We ran hybrid DFT (HSE06) on KLiRbIrH6 [F-43m] and found that its lowest optical-branch frequency at the BZ center (negative for an imaginary mode) is -351.8 cm-1. We ran DFT (r2SCAN) on Ag2In2TeSe3 [C2] and found that its calculated E_gap is 0.42 eV. When MgRh2AgB [P4/mmm] is calculated with SCAN, the electronic density of states near the Fermi level (within about 0.2 eV) is 0.166 states/eV per atom. We ran WC on NbNi2Al [P4/mmm] and found that its electronic density of states near the Fermi level (within about 0.2 eV) is 0.704 states/eV per atom and its mean Fermi velocity ⟨v_F⟩ is 4.186 10⁵ m/s. We ran HISS on Cd2SnSiN4 [I-4] and found that its calculated E_gap is 2.41 eV. We ran MN12-SX on tungstenite (tungsten disulfide) [P6_3/mmc] (strained +6.75% in shear between [0001] and [1-100]) and found that its calculated min. direct gap is 2.381 eV. When unstrained WS2 (P63/mmc) is measured, the smallest direct gap is 2.0 eV (300 K, A exciton transition energy, exciton binding not added). When LaLi2InO4 [P-3m1] is calculated with r2SCAN+D3(BJ)-ATM, the average high-frequency dielectric constant is 3.528, the orientationally averaged refractive index in the long-wavelength limit is 1.878 and the birefringence (n_e − n_o) is -0.318. When hafnium oxide [Pbcn] is calculated with HSE06+BSE, the binding energy of the lowest Q = 0 exciton is 0.630 eV, the lowest optically allowed excitonic transition energy is 5.807 eV and the index of refraction n at a wavelength of 589 nm accounting for electron-hole attraction is 2.089. Measurements on HfO2 (phase not stated) find a refractive index of 2.08 (at 480 nm). When Zr4Ta4ZnAu3 [I4mm] is calculated with DFT-PBEsol, the cell volume per atom is 18.5 Å^3/atom. When Al5N2SbP2 [Cm] is calculated with SCAN+rVV10, the electronic density of states near the Fermi level (within about 0.4 eV) is 0.096 states/eV per atom. We ran DFT (r2SCAN) on Hf2Ta3Pt [R-3m] (same cell size and shape as Hf2V3Pt) and found that its electronic density of states near the Fermi level (within about 0.2 eV) is 0.552 states/eV per atom. We ran hybrid DFT (HSE06) on ordered Ta0.2Nb0.8N [Amm2] and found that its cell volume per atom is 10.7 Å^3/atom. We ran DFT (r2SCAN) on Zn3Al [R-3m] and found that its D_calc is 6.250 g/cm³, its average nearest-neighbor distance is 2.693 Å, its cell parameter a is 2.813 Å and its average of the 12 shortest interatomic distances from the Zn site is 2.755 Å. When CsRbPb2I6 [Pmn2_1] is calculated with DFT (r2SCAN), the bulk modulus B_0 is 13 GPa. We ran hybrid DFT (HSE06) on Sn3Pb3S2Se4 [C2] (+1% equibiaxial strain in (010), other strain components zero) and found that its calculated min. direct gap is 0.419 eV. When Zn4Hg2Se4TeS [Cm] is calculated with HSE12, the calculated E_gap is 0.99 eV. When Sn2Cu [I4/mcm] is calculated with hybrid DFT (HSE06), the cell volume per atom is 21.0 Å^3/atom. When Rb3ClBr2 [P-3m1] is calculated with DFT-PBEsol, the static dielectric constant ε_0 is 5.3. We ran DFT-PBEsol on Ta2WB2 [P4/mbm] and found that its lowest optical-branch frequency at the BZ center (negative for an imaginary mode) is 133.1 cm-1, its ρ_ab (phonon-limited, 300 K) is 22.91 uOhm cm, its phonon-limited resistivity along the c axis at room temperature is 14.15 uOhm cm, its total EPC strength λ is 0.193 and its electron mean free path at room temperature is 13.34 nm. We ran DFT (LDA) on Rb2KTlCl4 [P2/m] (same cell size and shape as Rb2KTlBr4) (remark: without LO-TO splitting) and found that its highest Γ-point phonon frequency is 136 cm-1. When scandium vanadate [P2/c] (external pressure of 6 GPa) is calculated with DFT-PBEsol, the static dielectric constant ε_0 is 25.4. We ran LAK on silicon sesquioxide [P2_1/c] (remark: doubtful: it includes the strain energy of another functional's geometry) and found that its E_form is -2.14 eV atom⁻¹. When Rh2Pd3 [I4/mmm] is calculated with PET-OMat-S (machine-learned potential), the lowest optical-branch frequency at the BZ center (negative for an imaginary mode) is 85.27 cm-1. We ran DFT (r2SCAN) on Pt5Ge [P-1] and found that its cell parameter a is 4.093 Å, its cell length b is 4.885 Å, its lattice parameter c is 5.585 Å, its D_calc is 18.89 g/cm³, its average nearest-neighbor distance is 2.563 Å and its average distance d_avg from Ge to the 12 nearest atoms is 2.778 Å. We ran optPBE-vdW on Sc2In2O [R-3m] and found that its cell volume per atom is 19.2 Å^3/atom. We ran DFT-PBEsol on Sc2In2YN5 [R-3m] and found that its stiffness matrix element C13 is 97.50 GPa, its stiffness matrix element C33 is 364.3 GPa, its stiffness matrix element C44 is 105.8 GPa, its ν_H is 0.241, its speed of sound (longitudinal, polycrystalline) is 7.331 km/s and its speed of sound (shear waves, polycrystal) is 4.284 km/s. We ran SevenNet-l3i5 (machine-learned potential) on MgCdCu2O4 [R3m] and found that its cell volume per atom is 13.1 Å^3/atom. When ScBi3Se2Te4 [Pm] is calculated with r2SCAN+D3(BJ), the cell volume per atom is 31.9 Å^3/atom. We ran DFT (r2SCAN) on Ti2PtRhCu2Al2 [P-4m2] (remark: doubtful: the average over energy may be far from the value at the Fermi level itself, and can even change the other way) and found that its electronic density of states near the Fermi level (within about 0.2 eV) is 0.620 states/eV per atom. We ran DFT (r2SCAN) on TiW3CN3 [Pmm2] and found that its ρ(300 K) is 23.7 uOhm cm. When VMoSi2C4 [P3m1] is calculated with PET-OMat-S (machine-learned potential), the stiffness matrix element C44 is 57.18 GPa, the ν_H is 0.319, the speed of sound (longitudinal, polycrystalline) is 8.244 km/s, the speed of sound (shear waves, polycrystal) is 4.252 km/s and the Debye temperature (elastic) is 631.7 K. We ran SCAN+rVV10 on Sr2RuAlO6 [Fm-3m] (remark: not the ground state) and found that its magnetization M is 0.30 μ_B/atom.